Computed values

Formula, System, Method, Remark, Energy of the transition state relative to the gas-phase reactant [eV]
the reaction N2H4* → NH2NH* + H* on Ru(0001) precovered with 2.0 CH2CHCHCH2 per nm², 1.02 nm² cell, r2SCAN+rVV10//rev-vdW-DF2, the same calculation in rev-vdW-DF2 missed its lab check on clean surfaces' barriers; any barrier to entering the layer is left out, -0.51